Calculated properties

α-BaZr(PO4)2 (space group C2/m) by r2SCAN -> energy above hull 0.0 meV/atom, cohesive energy 6.18 eV/atom, density 3.85 g/cm³
Si2Te (space group Cmcm, no. 63), electron carriers by HSE06 + spin-orbit coupling -> highest power factor over relaxation time (300 K) 12 ×10¹⁰ W/(m K² s), highest power factor over relaxation time (600 K) 37 ×10¹⁰ W/(m K² s), highest power factor over relaxation time (900 K) 70 ×10¹⁰ W/(m K² s)
IrSiTe (space group P2_1/c, no. 14) by r2SCAN (remark: without LO-TO splitting) -> highest zone-center phonon 476 cm-1
α-Ga2O3 by r2SCAN -> mean linear thermal expansion (1000 K) 9.2 ppm/K, mean linear thermal expansion (1300 K) 9.3 ppm/K
Ca2Sb2S5 (space group P2_1/c, no. 14) by r2SCAN+rVV10 -> formation energy -1.28 eV/atom
monoclinic Cr3Se4 (space group C2/m) by r2SCAN -> highest phonon frequency 280 cm-1, mean phonon frequency 169 cm-1, Debye temperature of the mean phonon frequency 324 K, widest phonon gap 0 cm-1, zero point energy 31.4 meV/atom, isochoric specific heat at 298 K 0.348 J/(g K)
Li4NCl (space group R-3m, no. 166) by r2SCAN -> rms displacement along one axis at 298 K (Li) 0.129 Å, rms displacement along one axis at 298 K (N) 0.090 Å, rms displacement along one axis at 298 K (Cl) 0.115 Å
Mn9Zn3O16 (space group P-4m2, no. 115) by r2SCAN+U -> rms displacement along one axis at 0 K (Zn) 0.041 Å, rms displacement along one axis at 0 K (Mn) 0.039 Å, rms displacement along one axis at 0 K (O) 0.053 Å